{"formula": "Al2SeS", "sg": "P-6m2, #187", "case": "neutral vacancy on the aluminum sublattice (V(Al)) (next to 1 Al and 3 Se), 32 atoms per supercell, pure elements as reference", "xc": "PET-OMat-S+D3(BJ) (machine-learned potential)", "formation energy E_f [eV]": 2.25}
{"formula": "LiCa4GaAs4", "sg": "Cm", "case": "neutral Li interstitial, 30-atom cell, from the pure elements", "xc": "PET-OMat-S (machine-learned potential)", "formation energy E_f [eV]": -0.51}
{"formula": "PbSnTe2", "sg": "P-1, #2", "case": "neutral antisite tin on the lead sublattice (Sn(Pb)), 32 atoms per supercell, pure elements as reference", "xc": "DFT (r2SCAN)", "remark": "doubtful: it includes the strain energy of another functional's geometry", "formation energy E_f [eV]": 0.53}
{"formula": "YSc2Al3N6", "sg": "C2", "case": "neutral N interstitial, 36-atom cell, from the pure elements", "xc": "DFT-PBEsol", "formation energy E_f [eV]": 1.71}
{"formula": "CdHg5Te6", "sg": "P31m, #157", "case": "neutral antisite cadmium on the tellurium sublattice (Cd(Te)) (site 2 of 3), 36 atoms per supercell, pure elements as reference", "xc": "PET-OMAD-S (machine-learned potential)", "formation energy E_f [eV]": 1.48}
{"formula": "CeOS", "sg": "P3m1, #156", "case": "neutral vacancy on the oxygen sublattice (V(O)) (site 2 of 3), 36 atoms per supercell, pure elements as reference", "xc": "DFT-PBEsol", "formation energy E_f [eV]": 4.77}
{"formula": "Cd3Zn3SSe5", "sg": "P3m1", "case": "neutral Se vacancy (site 4 of 5), 36-atom cell, from the pure elements", "xc": "DFT-PBEsol", "formation energy E_f [eV]": 2.15}
{"formula": "WSeTe", "case": "neutral antisite tungsten on the selenium sublattice (W(Se)) in a sheet, 36 atoms per supercell, pure elements as reference", "xc": "DFT-PBEsol", "remark": "doubtful", "formation energy E_f [eV]": 6.14}
{"formula": "WMoSi4", "sg": "Cmme, #67", "case": "neutral vacancy on the tungsten sublattice (V(W)), 36 atoms per supercell, pure elements as reference", "xc": "optB88-vdW", "remark": "doubtful: it includes the strain energy of another functional's geometry", "formation energy E_f [eV]": 2.83}
{"formula": "KFe2As2", "sg": "I4/mmm, #139", "case": "neutral antisite arsenic on the iron sublattice (As(Fe)), 25 atoms per supercell, pure elements as reference", "xc": "MACE-MPA-0 (machine-learned potential)", "formation energy E_f [eV]": 1.22}
{"formula": "NaCl-type LaSb", "case": "neutral vacancy on the lanthanum sublattice (V(La)), 32-atom host supercell, Sb-rich regime", "xc": "r2SCAN+D3(BJ)", "formation energy E_f [eV]": 3.34}
{"formula": "WVS4", "sg": "P-6m2, #187", "case": "neutral native vanadium interstitial, 24 atoms per supercell, pure elements as reference", "xc": "r2SCAN+D3(BJ)", "remark": "doubtful: the cells may differ in a second way, such as a distortion that only some of them made, so their differences needn't come from the stated change", "formation energy E_f [eV]": -1.21}
{"formula": "InGa2P3", "sg": "P21", "case": "neutral P vacancy (site 3 of 3), 24-atom cell, from the pure elements", "xc": "DFT-PBEsol", "formation energy E_f [eV]": 3.13}
{"formula": "BiSbSeTe2", "sg": "P1, #1", "case": "neutral vacancy on the bismuth sublattice (V(Bi)) (next to 1 Se and 5 Te), 30 atoms per supercell, pure elements as reference", "xc": "PET-OMat-S+D3(BJ) (machine-learned potential)", "formation energy E_f [eV]": 1.82}
{"formula": "InGa2AlO6", "sg": "Cm, #8", "case": "neutral antisite aluminum on the gallium sublattice (Al(Ga)) (6-fold site), 30 atoms per supercell, pure elements as reference", "xc": "DFT (r2SCAN)", "formation energy E_f [eV]": -3.01}
{"formula": "GaP", "sg": "R-3m, #166", "case": "neutral vacancy on the gallium sublattice (V(Ga)), 28-atom host supercell, Ga-rich regime", "xc": "DFT (LDA)", "remark": "doubtful: it includes the strain energy of another functional's geometry", "formation energy E_f [eV]": 3.13}